Calculated properties

compound  system  method  remark  result
Mo (110)/Si2N2O (010) interface  -  r2SCAN+rVV10 with HSE06 band edges  -  electron barrier 3.91 eV
CaGe/6H-SiC (000-1) Schottky junction  -  DFT-r2SCAN  -  interface energy 1.82 J/m²
GaN/a-La0.6Y0.4O1.5 interface  -  r2SCAN with hybrid band edges  a learned potential made the glass; this method failed a lab check: barrier for electrons  electron barrier 1.872 eV
TiPt8 on Ga2AsP(001)  -  r2SCAN with HSE06 band edges  this method failed its lab check  electron barrier 1.19 eV; hole barrier 0.62 eV
In0.5Al0.5As0.75Sb0.25/Ga0.1875In0.8125As heterostructure (substrate: InP(110))  -  HSE06+SOC  -  electron barrier from the first layer into the second -0.677 eV; hole barrier from the first layer into the second -0.001 eV; calculated first layer's gap 1.139 eV; calculated second layer's gap 0.460 eV
largely disordered TcZr deposited on a-ZrO2, with 7 interfacial O atoms per nm²  -  DFT-r2SCAN  a learned potential made the glass  work function of the parted electrode 4.002 eV
InGaO3 (11-20) (P63/mmc) on ZnIn2Se4 (100) (I-4)  -  r2SCAN+rVV10  -  work of separation 0.36 J/m²; shortest distance across 2.78 Å; interface dipole 0.23 eV
crystalline Ru3Pb on amorphous ZrO2  -  r2SCAN with HSE06 band edges  a learned potential made the glass; doubtful  hole barrier 3.467 eV
MgTe2 (100) (Pa-3)/HfO2 (001) (Pbca) stack  -  r2SCAN+rVV10 with HSE06 band edges  -  valence offset (film less substrate) 3.88 eV; conduction offset (film less substrate) -0.38 eV
N_Si substitutional impurity at the Er3Si5(11-21)∥Si(001) interface  2D concentration of 1.69×10¹⁴ atoms per cm²  DFT-r2SCAN  another sort of site lies lower; a lone dopant may differ; an idealized interface; this method failed its lab check  energy relative to the main interface site (as an interstitial, in the interior of Si) 2.33 eV; energy relative to the main interface site (in place of Si, in the interior of Si) 2.48 eV; energy relative to the main interface site (in place of Si, in the seventh atomic layer of Si) 2.36 eV; energy relative to the main interface site (in place of Si, in the third atomic layer of Si) 1.60 eV; energy relative to the main interface site (in place of Si, in the first atomic layer of Si) 0.94 eV; energy relative to the main interface site (in place of Si, in the first atomic layer of Er3Si5) 0.02 eV
InGaAs2/a-Ti0.6Nb0.4O2.2 interface  -  DFT-r2SCAN  a learned potential made the glass; this method failed its lab check  insulator density 3.293 g/cm³; insulator's optical permittivity 4.030
F-43m CdSe(110) on Fm-3m CsF(100)  -  r2SCAN+rVV10  -  work of separation 0.29 J/m²; shortest distance across 2.23 Å; interface dipole 2.29 eV